When Ba4NiSbO8 (space group No. 65) is calculated with r2SCAN+U, the net moment is 0.00 μB per atom.
We ran r2SCAN+rVV10 on SrAg2SnSeS3 (space group No. 1) (300 K) and found that its cubic forces at classical thermal displacements percent of harmonic is 22, its four phonon percent of heat carrying phonons scattering is 19 and its tunnelling percent of conductivity is 32.
We ran r2SCAN+U on CrGeVO6 (space group No. 102) (300 K) and found that its frequency below which heat is carried in 100 nm grains (50%) is 141 cm-1 and its frequency below which heat is carried in 100 nm grains (90%) is 331 cm-1.
When GaS2 (space group No. 2) (300 K) is calculated with r2SCAN+rVV10, the lattice thermal conductivity within one 100 nm grain (a) is 8.1 W/(m K), the lattice thermal conductivity within one 100 nm grain (b) is 0.98 W/(m K) and the lattice thermal conductivity within one 100 nm grain (c) is 4.8 W/(m K).